Simulation summary

r2SCAN+rVV10 predicts that the reaction Hf* + 4 F* + 2 PEt3(g) → Hf vacancy + HfF4(PEt3)2(g) at a top Hf atom (originally bonded to 6 F; already out on the surface, 6.3 Å from its lattice site) on fluorinated monoclinic HfO2(-111), with 18.3 F per nm² (in a rebuilt form of the surface, 1.31 nm² cell) (remark: not checked against measurements; the surface has many rebuilt forms, and lower ones may exist; the surface is metastable, as it has a lower form) has a ΔE_rxn per atom removed (overall reaction) of 0.63 eV.
LAK on r2SCAN geometries predicts that an O atom (bonded to 3 In and 1 Zn; 2.77 Å from the defect) at an O vacancy with one H 3.1 Å away (charge -1; as H on metal; the missing O was bonded to 4 In; the metals nearest to the vacant site are In at 1.7 Å, In at 1.9 Å, In at 2.2 Å, In at 3.1 Å and In at 3.7 Å) in amorphous indium gallium zinc oxide with an atomic ratio of In:Ga:Zn = 10:1:1 (remark: such values missed their lab check; a learned potential made the glass; it may ionize in a larger cell; metals trap two of the electrons, and in HSE06 such forms are almost never as stable as charge +1) has a ¹⁷O quadrupole coupling C_Q (eQV_zz/h) of -2.35 MHz.